DFT results

Calculations on the gas-phase ligand exchange Al(CH3CH(CH3)O)(CH3)2 + Zn(C2H5)2 → Al(CH3CH(CH3)O)(C2H5)(CH3) + Zn(C2H5)(CH3) with ωB97M-V//ωB97X-D3(BJ) (remark: not checked against measurements) yield a Gibbs free energy of reaction at 100 °C and 1 bar of 0.3 kJ/mol, a Gibbs free energy of reaction at 200 °C and 1 bar of 1.1 kJ/mol, a Gibbs free energy of reaction at 300 °C and 1 bar of 1.8 kJ/mol and a Gibbs free energy of reaction at 400 °C and 1 bar of 2.6 kJ/mol.
Calculations on the gas-phase reaction MoCl5 + SiH3NHSiH3 → Mo(N(SiH3)2)Cl4 + HCl (second reactant: a molecular model of an imide bridge; surface modeled: silicon nitride) with ωB97M-V//ωB97X-D3(BJ) (remark: not checked against measurements) yield a Gibbs free energy of reaction at 100 °C and 1 bar of -15.3 kJ/mol, a Gibbs free energy of reaction at 200 °C and 1 bar of -11.4 kJ/mol, a Gibbs free energy of reaction at 300 °C and 1 bar of -7.7 kJ/mol and a Gibbs free energy of reaction at 400 °C and 1 bar of -4.2 kJ/mol.